Simulation summary

Task: estimate the r²SCAN+U+rVV10 result for MnF₆ in P1̄, no. 2.
Answer: total magnetic moment per atom 0.1 μB/atom

Task: estimate the r2SCAN meta-GGA result for Sr2Bi3RuO12 in C2.
Answer: ΔH_f -1.5 eV per atom

Task: estimate the r²SCAN+rVV10 result for In₂TeSe in P6̄m2, no. 187.
Answer: ΔH_f -0.5 eV per atom

Task: estimate the r2SCAN meta-GGA result for P2SI4 in Fdd2.
Answer: ΔH_f -0.1 eV per atom

Task: estimate the r²SCAN+rVV10 result for the (0001) surface of SbAs in R-3m.
Answer: specific surface energy 0.3 J m-2

Task: estimate the r²SCAN+D4 result for W₂₆S₅₃ in P1, no. 1.
Answer: E_exf per unit area 15.4 meV Å⁻² and vacuum level difference across the freestanding monolayer 0.15 eV

Q: What does r2SCAN meta-GGA give for Mn₆VNb in Pm3̄, no. 200 (no spin)?
A: The mean atomic volume is 12 Å3/atom.

Task: estimate the r2SCAN meta-GGA result for CuBO2 in I-42d.
Answer: ΔH_f -1.6 eV per atom